We ran SCAN+rVV10 on BaLi$_4$P$_2$ (R$\bar{3}$m) (remark: doubtful: the cell isn't fully relaxed) and found that its mean atomic volume is 18.9 Å3/atom.
We ran rMS-RPBEl on Ti$_2$Ta$_2$Se$_7$Te (Pm) ((001) in-plane biaxial strain of -1%) and found that its DOS within ~0.4 eV of E$_F$ is 0.423 states/eV per atom.